Calculated properties

r²SCAN predicts that CaCu6Ga6 (#71) has an elastic shear modulus of 62 GPa and a Young's modulus E of 157 GPa.
r²SCAN predicts that VFeCo4Ga2 (R-3m) has an elastic shear modulus of 102 GPa and a Young's modulus E of 261 GPa.
r2SCAN+rVV10 predicts that AuAlS2 (#194) has an elastic shear modulus of 33 GPa and a Young's modulus E of 89 GPa.
r²SCAN predicts that YNiBiO (#129) has an elastic shear modulus of 21 GPa and a Young's modulus E of 57 GPa.
r2SCAN+rVV10 gives Sr9Sn3O2 (#123) an elastic shear modulus of 34 GPa and a Young's modulus E of 79 GPa.
r2SCAN+rVV10 gives CeBi3Se6 (#11) an elastic shear modulus of 16 GPa and a Young's modulus E of 43 GPa.
r2SCAN+rVV10 gives SmRh2Zn3 (#191) an elastic shear modulus of 48 GPa and a Young's modulus E of 129 GPa.
r²SCAN gives BaSi2-type SrGe2 an elastic shear modulus of 22 GPa and a Young's modulus E of 55 GPa.
r2SCAN+rVV10 predicts that GdSI (Pmmn) has an elastic shear modulus of 14 GPa and a Young's modulus E of 34 GPa.
r2SCAN+rVV10 predicts that ordered Cd0.5Zn0.5Se (#122) has an elastic shear modulus of 21 GPa and a Young's modulus E of 56 GPa.
r²SCAN predicts that Fe3GaB (#12) has an elastic shear modulus of 78 GPa and a Young's modulus E of 202 GPa.
r²SCAN gives La17Sn6RuO36 (#1) an elastic shear modulus of 32 GPa and a Young's modulus E of 85 GPa.